Task: estimate the DFT (r2SCAN) result for LuAlSi (Cmcm, orthorhombic).
Answer: nearest-neighbour bond length d(Al–Si) 2.62 angstrom and nearest-neighbour bond length d(Lu–Si) 2.83 angstrom

Q: What does DFT (r2SCAN) give for SrTl3 (Pm-3m)?
A: The nearest-neighbour bond length d(Sr–Tl) is 3.50 angstrom.

Q: What does r2SCAN+rVV10 give for Tl4GeBr6 (P4/mnc, tetragonal)?
A: The nearest-neighbour bond length d(Ge–Br) is 2.77 angstrom and the nearest-neighbour bond length d(Tl–Br) is 3.26 angstrom.

Task: estimate the DFT (r2SCAN) result for Ta6Nb3Pt (P21/m, monoclinic).
Answer: nearest-neighbour bond length d(Ta–Pt) 2.71 angstrom, nearest-neighbour bond length d(Ta–Nb) 2.78 angstrom and nearest-neighbour spacing d(Ta–Ta) 2.78 angstrom

Task: estimate the r2SCAN+rVV10 result for NpSe2I2 (C2/m, monoclinic).
Answer: nearest-neighbour spacing d(Se–Se) 2.32 angstrom, nearest-neighbour bond length d(Np–Se) 2.91 angstrom and nearest-neighbour bond length d(Np–I) 3.10 angstrom

Q: What does DFT (r2SCAN) give for LaBiRu2O7 (Imma, orthorhombic)?
A: The nearest-neighbour bond length d(Ru–O) is 2.00 angstrom, the nearest-neighbour bond length d(Bi–O) is 2.23 angstrom and the nearest-neighbour bond length d(La–O) is 2.28 angstrom.

Q: What does DFT (r2SCAN) give for Ag2ScSn3Se6 (C2/m, monoclinic)?
A: The nearest-neighbour bond length d(Sc–Se) is 2.72 angstrom, the nearest-neighbour bond length d(Ag–Se) is 2.84 angstrom and the nearest-neighbour bond length d(Sn–Se) is 2.84 angstrom.

Task: estimate the DFT (r2SCAN) result for Zr2Rh4Ga3 (C2/m, monoclinic).
Answer: nearest-neighbour spacing d(Ga–Ga) 2.48 angstrom, nearest-neighbour bond length d(Rh–Ga) 2.63 angstrom and nearest-neighbour bond length d(Zr–Rh) 2.70 angstrom

Q: What does DFT (r2SCAN) give for V5Mo (P-3m1, trigonal)?
A: The nearest-neighbour spacing d(V–V) is 2.58 angstrom and the nearest-neighbour bond length d(V–Mo) is 2.59 angstrom.

Q: What does DFT (r2SCAN) give for Ti5Pd4Zn (Pmmm)?
A: The nearest-neighbour bond length d(Ti–Zn) is 2.77 angstrom and the nearest-neighbour bond length d(Ti–Pd) is 2.78 angstrom.

Task: estimate the r2SCAN+rVV10 result for C15H15NO3 (P21).
Answer: nearest-neighbour bond length d(C–H) 1.08 angstrom, nearest-neighbour bond length d(C–O) 1.22 angstrom, nearest-neighbour bond length d(C–N) 1.36 angstrom and nearest-neighbour spacing d(C–C) 1.39 angstrom

Q: What does r2SCAN+rVV10 give for GeBrF (P21/m, monoclinic)?
A: The nearest-neighbour bond length d(Ge–F) is 1.98 angstrom and the nearest-neighbour bond length d(Ge–Br) is 2.48 angstrom.

Task: estimate the r2SCAN+U result for SrFePoO6 (C2, monoclinic).
Answer: nearest-neighbour bond length d(Fe–O) 1.87 angstrom, nearest-neighbour bond length d(Po–O) 2.00 angstrom and nearest-neighbour bond length d(Sr–O) 2.54 angstrom

Q: What does DFT (r2SCAN) give for afwillite (Ca3Si2O6(OH)2·2H2O)?
A: The nearest-neighbour bond length d(H–O) is 0.98 angstrom, the nearest-neighbour bond length d(Si–O) is 1.61 angstrom and the nearest-neighbour bond length d(Ca–O) is 2.31 angstrom.

Task: estimate the r2SCAN+rVV10 result for LiIn4Cl5 (I4/m, tetragonal).
Answer: nearest-neighbour bond length d(Li–Cl) 2.48 angstrom and nearest-neighbour bond length d(In–Cl) 2.85 angstrom

Q: What does r2SCAN+rVV10 give for Ca3PbTe4 (Pmmm)?
A: The nearest-neighbour bond length d(Ca–Te) is 3.16 angstrom and the nearest-neighbour bond length d(Pb–Te) is 3.20 angstrom.